Calculated properties

GaIn₅Zn₆As₆Te₆(20-1) (No. 1); r2SCAN+rVV10; E_surf: 0.7 J m⁻²